Calculated properties

Task: estimate the r2SCAN+U result for HfO₈PbV₂ [P2₁/c].
Answer: atomic volume 12.1 Å³/atom